Computed values

We ran HSE06+D3 on Ga2SeS (space group Pnma) and found that its V/N is 22 Å^3/atom.
We ran GW (G₀W₀@r2SCAN) on tetragonal germanium(IV) oxide (start: r²SCAN) and found that its calculated band gap is 4.4 eV. Experiment gives it a band gap of 4.68 eV (rutile).